Computed values

| formula | space group | functional | result |
|---|---|---|---|
| NaGe2N3 | No. 36 | r2SCAN meta-GGA | density 4.78 g/cm³; cohesive energy 4.21 eV/atom |
| Cu2ZnO2 | No. 139 | r2SCAN meta-GGA | density 4.21 g/cm³; energy above competing phases 153 meV/atom; cohesive energy 3.78 eV/atom |
| Ni5Zn3Ge2 | No. 166 | r2SCAN meta-GGA | density 8.96 g/cm³; energy above competing phases 28 meV/atom; cohesive energy 3.77 eV/atom; states at Fermi level 0.48 per eV per atom |
| K5Na(IO3)6 | P1 | r2SCAN meta-GGA | density 4.01 g/cm³; energy above competing phases 12 meV/atom; cohesive energy 3.12 eV/atom |